DFT results

| formula | space group | system | method | result |
|---|---|---|---|---|
| NiCo$_{3}$ | Pmmn, no. 59 | - | DFT-r2SCAN | density of states within about 0.2 eV of the Fermi level 0.594 states/eV per atom; spin polarisation near the Fermi level -59.78 %; largest spin moment on one atom 1.907 μB |
| Ni$_{3}$Mg$_{2}$O$_{8}$ | C2/m, no. 12 | Pt substituting for Ni ($\mathrm{Pt_{Ni}}$) (site 1 of 2), 1 in 6 | B3PW91 | computed widest gap near the Fermi level 2.737 eV; computed gap between filled and empty levels 2.737 eV |
| MoTaHf$_{2}$Si$_{2}$ | Pmc2$_{1}$, no. 26 | Zr substituting for Ta ($\mathrm{Zr_{Ta}}$), 1 in 4 | DFT-PBEsol | density of states within about 0.4 eV of the Fermi level 0.372 states/eV per atom |
| Ge$_{6}$SiC | P1, no. 1 | neutral Ge vacancy ($\mathrm{V_{Ge}}$) (site 1 of 6), 32-atom cell | DFT-HSE06 | density of states within about 0.4 eV of the Fermi level 0.152 states/eV per atom |
| Pd$_{3}$V | Pm$\bar{3}$m, no. 221 | Co substituting for Pd ($\mathrm{Co_{Pd}}$), 1 in 24 | DFT-r2SCAN | net spin moment of the cell 14.46 μB |
| TaV2Co5 | I4/mmm | - | DFT-HSE06 | computed band gap 0.00 eV |
| Bi$_{8}$AgCu$_{3}$Pt$_{4}$ | P$\bar{3}$m1, no. 164 | - | DFT-PBEsol | volume 22.3 Å³ per atom |
| ordered Mg$_{0.5}$Cd$_{0.125}$Zn$_{0.375}$O | P1, no. 1 | neutral Mg vacancy ($\mathrm{V_{Mg}}$) (site 1 of 4), 32-atom cell, from the pure elements | DFT-r2SCAN | defect formation energy 8.68 eV |
| (10$\bar{1}$0) AlZnAg$_{2}$Y$_{4}$ surface | R$\bar{3}$m, no. 166 | 7.3 Å film | rev-vdW-DF2 | work function 3.45 eV |
| Ba$_{3}$GeO$_{5}$ | P$\bar{4}$3m, no. 215 | - | DFT-r2SCAN | lattice constant a 5.570 Å |
| ScPd9Ag2 | P4/mmm | Au substituting for Ag, 1 in 8 | DFT-r2SCAN | density of states within about 0.4 eV of the Fermi level 0.824 states/eV per atom |
| Ga$_{2}$PdY$_{3}$Mg$_{3}$ | P31m, no. 157 | neutral Pd-on-Mg antisite ($\mathrm{Pd_{Mg}}$), 27-atom cell, from the pure elements | DFT-r2SCAN | defect formation energy -0.24 eV |